{"formula": "Ni4Pd", "sg": "I4/m", "xc": "SevenNet-l3i5 (machine-learned potential)", "average volume per atom [Å³/atom]": 12}